Computed values

- CaAg₆Ga₄ [P6̄m2]: LDA (VWN) density of states within about 0.4 eV of the Fermi energy 0.352 states/eV per atom
- Ta₄AlC₃ MAX phase, substitutional Cu on the Al site (Cu(Al)), 16.7% Cu-doped: r2SCAN+SOC density of states within about 0.4 eV of the Fermi energy 0.252 states/eV per atom